DFT results

crystal & space group & case & theory & remark & result \\
\hline
rhombohedral ZrW3TiC5 & R3m, rhombohedral & - & GGA-PBE & - & density of states within about 0.2 eV of the Fermi level 0.427 states/eV per atom \\
FeCoPdCu & Pmmm & +3% biaxial strain in the (001) plane & GGA-PBE & - & density of states within about 0.2 eV of the Fermi level 0.862 states/eV per atom; mean Fermi velocity 2.902 10⁵ m/s; spin polarisation near the Fermi level -62.36 %; largest spin moment on one atom 2.973 μB \\
hexagonal WMoRh6 & P-6m2, hexagonal & - & r²SCAN & - & density of states within about 0.2 eV of the Fermi level 0.785 states/eV per atom \\
hexagonal SbVAs2Cl2 & P-6m2, hexagonal & on the lattice of SbVAs2Br2 & GGA-PBE & - & density of states within about 0.2 eV of the Fermi level 0.370 states/eV per atom; spin polarisation near the Fermi level 28.06 %; largest spin moment on one atom 0.739 μB \\
monoclinic Ga2Al2N3Sb & Pm, monoclinic & -0.75% biaxial strain in the (001) plane & LDA & - & density of states within about 0.2 eV of the Fermi level 0.097 states/eV per atom; energy relative to the unstrained cell 1.308 meV/atom; mean in-plane stress, positive in tension -2.008 GPa \\
B2 IrAl & Pm-3m & - & WC+SOC & doubtful & density of states within about 0.2 eV of the Fermi level 0.221 states/eV per atom; mean Fermi velocity 4.058 10⁵ m/s \\
trigonal Cu2AuCl3 & P-3m1, trigonal & - & GGA-PBE & doubtful & density of states within about 0.2 eV of the Fermi level 0.195 states/eV per atom \\
rhombohedral Cd2Cu3S3Se2 & R3m, rhombohedral & - & GGA-PBEsol & - & density of states within about 0.2 eV of the Fermi level 0.584 states/eV per atom \\